First-principles data

Q: What does MACE-MPA-0 (machine-learned potential) give for Pb$_{3}$ZrHf$_{2}$O$_{9}$ (space group Amm2, No. 38)?
A: The formation energy per atom is -2.7 eV per atom.

Task: estimate the DFT (PBE) result for WGeSi (space group I4mm, No. 107) (remark: doubtful: it includes the strain energy of another functional's geometry).
Answer: formation energy per atom -0.1 eV per atom

Task: estimate the RPBE result for TaNbN (space group P1) (remark: doubtful: it includes the strain energy of another functional's geometry).
Answer: formation energy per atom -0.8 eV per atom

Q: What does AM05 give for ordered InAs$_{0.2}$Sb$_{0.8}$ (space group R3m, No. 160)?
A: The formation energy per atom is -0.1 eV per atom.